Computed values

An In atom (neighbours O at 2.05, 2.06, 2.08 and 2.08 Å; nearest metal Zn at 3.00 Å; 2.4 Å from the defect) at an O vacancy (charge +2; the missing O was bonded to 1 In and 2 Zn; nearest metals Zn at 1.9 Å, Zn at 2.3 Å, In at 2.4 Å, Zn at 3.3 Å and In at 3.3 Å) in amorphous InGaZnO4 generated with a cooling rate of 270 K/ps was studied in LAK on r2SCAN geometries (remark: such values missed their lab check, which had only other elements; a learned potential made the glass), where its nuclear quadrupole interaction constant C_Q(¹¹⁵In) equals 494 MHz and its asymmetry parameter of the nuclear quadrupole interaction equals 0.46.